Crystal, Space group, Case, Theory, Result
Al3Ni2Ge, No. 224, -, r²SCAN, magnetization M 0.00 μB per atom
Ga4In4Tl2Te19, No. 81, (110) facet, r²SCAN, surface energy σ 0.18 J/m^2